First-principles data

According to r²SCAN, an ordered alloy with Cd on 1 of 8 In sites in InP in F-43m (neutral In7CdP8 cell of symmetry F-43m) (remark: good to about 1 Å³) has a volume change per Cd atom relative to the pure host of -1.4 Å^3.